First-principles data

| crystal | symmetry | theory | result |
|---|---|---|---|
| La5Mo2O12 | P1, triclinic | r2SCAN+U | electron density of states mass 7.3 m_e; effective density of conduction states at 300 K 5e+20 per cm³; distance to the next conduction band of its spin 0.12 eV; hole mass 16 m_e; hole density of states mass 10 m_e; effective density of valence states at 300 K 8.4e+20 per cm³ |
| C10H12CdN10O12 | P-1, triclinic | r2SCAN+rVV10 | electron density of states mass 11 m_e; effective density of conduction states at 300 K 8.7e+20 per cm³; distance to the next conduction band 0.02 eV; hole mass 4.6 m_e; hole density of states mass 7.1 m_e; effective density of valence states at 300 K 4.8e+20 per cm³ |
| MnV2O4 | P21/c | r2SCAN+U | electron density of states mass 13 m_e; effective density of conduction states at 300 K 1.2e+21 per cm³; distance to the next conduction band of its spin 0.00 eV; hole mass 5.2 m_e; hole density of states mass 8.8 m_e; effective density of valence states at 300 K 6.6e+20 per cm³ |
| Na2PrHoS4 | P2/m | r2SCAN meta-GGA | electron density of states mass 0.91 m_e; effective density of conduction states at 300 K 2.2e+19 per cm³; distance to the next conduction band 0.07 eV; hole mass 1.3 m_e; hole density of states mass 2.7 m_e; effective density of valence states at 300 K 1.1e+20 per cm³ |
| Ag2HgSiTe2Se2 | Fmm2, orthorhombic | r2SCAN+rVV10 | electron density of states mass 0.092 m_e; effective density of conduction states at 300 K 7e+17 per cm³; distance to the next conduction band 1.47 eV; hole mass 0.58 m_e; hole density of states mass 0.99 m_e; effective density of valence states at 300 K 2.5e+19 per cm³ |
| PmYNb2O8 | I-4, tetragonal | r2SCAN meta-GGA | electron density of states mass 9.1 m_e; effective density of conduction states at 300 K 6.9e+20 per cm³; distance to the next conduction band 0.04 eV; hole mass 2.9 m_e; hole density of states mass 6.1 m_e; effective density of valence states at 300 K 3.8e+20 per cm³ |
| CsTiVF6 | Imma, orthorhombic | r2SCAN+U | electron density of states mass 6.2 m_e; effective density of conduction states at 300 K 3.9e+20 per cm³; distance to the next conduction band of its spin 0.12 eV; distance to the conduction bottom of the other spin 0.71 eV; hole mass 5.6 m_e; hole density of states mass 4.2 m_e |
| Rb2Os3TaO12 | R-3m, rhombohedral | r2SCAN meta-GGA | electron density of states mass 12 m_e; effective density of conduction states at 300 K 1.1e+21 per cm³; distance to the next conduction band of its spin 0.04 eV; hole mass 3.4 m_e; hole density of states mass 7.0 m_e; effective density of valence states at 300 K 4.7e+20 per cm³ |
| Tm(SeO3)F | P21/c, monoclinic | r2SCAN meta-GGA | electron density of states mass 2.9 m_e; effective density of conduction states at 300 K 1.2e+20 per cm³; distance to the next conduction band 0.00 eV; hole mass 3.2 m_e; hole density of states mass 7.5 m_e; effective density of valence states at 300 K 5.1e+20 per cm³ |
| La2ZrTe5 | Pnma, orthorhombic | r2SCAN+rVV10 | electron density of states mass 0.86 m_e; effective density of conduction states at 300 K 2e+19 per cm³; distance to the next conduction band 0.13 eV; hole mass 0.41 m_e; hole density of states mass 0.41 m_e; effective density of valence states at 300 K 6.6e+18 per cm³ |
| SmOI | P4/nmm, tetragonal | r2SCAN+rVV10 | electron density of states mass 4.9 m_e; effective density of conduction states at 300 K 2.7e+20 per cm³; distance to the next conduction band 0.00 eV; hole mass 0.79 m_e; hole density of states mass 4.0 m_e; effective density of valence states at 300 K 2e+20 per cm³ |
| HgAs | R-3m, rhombohedral | r2SCAN+rVV10 | electron density of states mass 0.81 m_e; effective density of conduction states at 300 K 1.8e+19 per cm³; distance to the next conduction band 0.56 eV; hole mass 0.22 m_e; hole density of states mass 1.6 m_e; effective density of valence states at 300 K 5e+19 per cm³ |
| C21H21OP | R3, rhombohedral | r2SCAN+rVV10 | electron density of states mass 2.0 m_e; effective density of conduction states at 300 K 6.9e+19 per cm³; distance to the next conduction band 0.14 eV; hole mass 6.8 m_e; hole density of states mass 11 m_e; effective density of valence states at 300 K 9.4e+20 per cm³ |
| SrYAgTe3 | Cmcm, orthorhombic | r2SCAN+rVV10 | electron density of states mass 0.77 m_e; effective density of conduction states at 300 K 1.7e+19 per cm³; distance to the next conduction band 0.14 eV; hole mass 0.58 m_e; hole density of states mass 0.88 m_e; effective density of valence states at 300 K 2.1e+19 per cm³ |
| BaSr3N2H2 | Cm, monoclinic | r2SCAN meta-GGA | electron density of states mass 2.4 m_e; effective density of conduction states at 300 K 9.1e+19 per cm³; distance to the next conduction band 0.36 eV; hole mass 8.2 m_e; hole density of states mass 11 m_e; effective density of valence states at 300 K 8.8e+20 per cm³ |
| KCu(HSeO3)2Cl | P2/c, monoclinic | r2SCAN meta-GGA | electron density of states mass 13 m_e; effective density of conduction states at 300 K 1.2e+21 per cm³; distance to the next conduction band of its spin 2.57 eV; hole mass 2.3 m_e; hole density of states mass 6.4 m_e; effective density of valence states at 300 K 4.1e+20 per cm³ |